According to HSE06, YMnNiGe2 (F222) has a density of electronic states g(E) within roughly 0.4 eV on either side of the Fermi level of 0.243 states/eV per atom, a spin polarisation of the electronic states near the Fermi level of 2.36 % and a maximum local spin moment of 4.051 Bohr magnetons.